DFT results

non-polar orthorhombic (Pbcn) HfO2 with Ca on 3.12% of the cation sites, compensating vacancies on 1.56% of the O sites and uncompensated vacancies on 1.56% of the O sites, stress-free, one quasi-random Hf31CaO62 cell / HSE06 on r²SCAN+rVV10 geometries (remark: not checked against measurements) / energy relative to the polar Pca21 phase: 29.0 meV per formula unit
amorphous ternary oxide containing indium and zinc in a mole ratio of 1 to 3, O atom (of a hydroxyl; neighbours Zn at 1.94 Å (which has 4 O), Zn at 1.97 Å (4 O), Zn at 2.09 Å (4 O); H at 1.015 Å; 1.02 Å from the defect) at interstitial H (charge +1; as a hydroxyl; nearest metals Zn at 2.4 Å, Zn at 2.5 Å, Zn at 2.5 Å, Zn at 2.5 Å and In at 2.6 Å) / DFT-r2SCAN (remark: such values missed their lab check; a learned potential made the glass) / quadrupole coupling C_Q of ¹⁷O: -3.80 MHz / field-gradient asymmetry η: 0.52